Computed values

gas-phase reaction Zr(OMe)4 + NH3 → Zr(NH2)(OMe)3 + MeOH
functional: r2SCAN-D4//PBE0-D3(BJ)
remark: not checked against measurements; the saddle lies below the separated products; the barrier from the reactants' complex may be much higher
ΔH^‡ at 298 K for one step, referenced to isolated reactants: 30.3 kJ mol⁻¹

Bi-substituted 3C-SiC (F-43m, 1.56% of the Si sublattice, dopant concentration 7.6×10²⁰ cm⁻³), periodically repeated neutral dopants, lattice constants fixed at the undoped r2SCAN values, no SOC
functional: HSE06 on r2SCAN geometries
remark: this method missed its lab check
m*_opt (undoped host, rigid bands, same electron concentration): 0.335 m₀
unscreened plasma frequency ħω_p (rigid-band model of the undoped host, same electron density): 1.76 eV

Sb_Te in free-standing monolayer 2H-MoTe2
functional: r2SCAN+rVV10
remark: not checked against measurements
formation energy of the neutral defect relative to solid Sb and solid Te: 1.33 eV

ionization of [VOF(OH)2] in water to its conjugate base [VO2F(OH)]⁻ and H⁺
functional: ωB97M-V/C-PCM//B3LYP-D4 with no outer waters and a literature proton hydration energy
remark: the same calculation in ωB97M-V/SMD missed its lab check
−log₁₀ Ka (T = 25 °C): -1.5

wurtzite GaN (space group No. 186), fluorine at the nitrogen position, charge +1, spin 1/2, about Cs symmetry, nucleus: N with 4 Ga at 1.90 to 1.98 Å, 3.29 Å from the atom with the most spin
functional: DD-PBE0 on HSE06 geometries
remark: this charge is never the stable one
isotropic hyperfine parameter A_iso of ¹⁴N: 5.49 MHz
axial part b of the ¹⁴N hyperfine interaction (A∥ = a_iso + 2b): 0.63 MHz
CQ(¹⁴N): 0.46 MHz
Voronoi atomic spin population ρ: 0.016 electrons

gas-phase reaction Al(dmap)(CH3)2 → Al(dmap)(CH3) + CH3, dmap: 1-dimethylamino-2-propoxide
functional: RPBE//PBE0-D3(BJ)
remark: not checked against measurements
ΔH_298K of reaction: 313.2 kJ mol⁻¹

CHNH2* dissociation into CNH2* and H* on the Si-terminated C49-TiSi2(021) surface (a < c < b)
functional: harmonic transition-state theory on r2SCAN+rVV10//rev-vdW-DF2
remark: the same calculation in rev-vdW-DF2 missed its lab check on barriers
log10 k_fwd (s⁻¹) at 200 °C: 4.3
log10 k_fwd (s⁻¹) at 300 °C: 5.9
log10 k_fwd (s⁻¹) at 400 °C: 7.0
base-10 logarithm of the per-site reverse rate constant in s⁻¹ at 300 °C and unit coverages: 5.4

amorphous gallium zinc oxide with an atomic Ga:Zn ratio of 2:1, Ga atom (bonded to 5 O at 1.82 to 2.16 Å), defect-free, melt-quenched sample 1
functional: DFT (r2SCAN)
remark: such values missed their lab check; a learned potential made the glass; the sign means little, as η is near 1
gallium-71 quadrupolar coupling C_Q: -21.3 MHz
quadrupolar asymmetry: 0.94

decomposition of adsorbed Al(CH2CHCH2)(C2H5) to adsorbed Al(C2H5) and adsorbed CH2CHCH2 on Al/Ir-terminated IrAl(110)
functional: rev-vdW-DF2
Al–C distance in the transition state, breaking bond: 2.94 Å
transition-state imaginary-mode wavenumber with immobile slab atoms, sign dropped: 135 1/cm
transition-state net Bader charge of the adsorbate: 0.55 e
ZPE(TS) − ZPE(reactant state): -0.03 eV

diamond cubic Si (space group No. 227), niobium at an interstitial site, total spin moment of 1 μB in the 0 charge state and 0 μB in the -1 charge state
functional: DFT (r2SCAN)
remark: from an extrapolated curve; such barriers missed their lab check, and real ones can be far lower
classical thermal barrier for hole capture from the 1D configuration-coordinate model, starting charge state -1: 1.69 eV

methylated amorphous SiO2 with 2.8 × 10¹⁴ Si-CH3/cm² and 1.4 × 10¹⁴ OH/cm² (SiOCH model), H2 adsorbed on a full inhibitor layer of HCOOH (bound by HCOOH + OH* → CHO2* + H2O; 1.4 per nm²), at a gas pressure of 10 Pa, in a 1.45 nm² simulation cell
functional: transition-state theory on ωB97M-V//r2SCAN+rVV10
remark: r2SCAN+rVV10 missed its lab check on layers' densities and losses; one patch of a glass that a learned potential made; the slab may have a lower form
log10(equilibrium coverage) of the molecularly adsorbed species at 250 °C, as a fraction of sites and with reactions neglected: -6.9

CH2CHCH on Hf/N-terminated HfN(100)
functional: RPBE//rev-vdW-DF2
remark: the same calculation in rev-vdW-DF2 missed its lab check
formation energy ΔEf with respect to gaseous CH4 and H2: 3.53 eV